Calculations on Si: silicon with 2 Al and 1 P added, and 4 Si removed, in charge state −2, structure 3bbe54 with DFT-r2SCAN yield an E − E_start of -0.30 eV.